hydroxylated monoclinic HfO2(-111), with 2.3 terminal OH and 2.3 bridging OH per nm², F atom (in F3S; bonded to S; F-S 1.59 Å; one of 2 alike) of reacted SF4 (split into F3S (on O) and F (on Hf)), coverage 0.76 per nm² by PBEsol ΔSCF on r²SCAN+rVV10 geometries (remark: not checked against measurements; other products may be lower) → F 1s BE shift from the 4-atom average of F bonded to S in gas-phase SF4 -1.65 eV